{"compound": "Cd2PCl", "system": "free-standing 2D crystal, double layer, interlayer rotation 180°, Cd at the Cl top site", "method": "PBE+D3(BJ)", "lattice constant a [Å]": 4.307, "mean distance to the nearest neighbour [Å]": 2.547, "height between the outermost atoms [Å]": 10.73, "spacing of the two layers' centres [Å]": 6.926}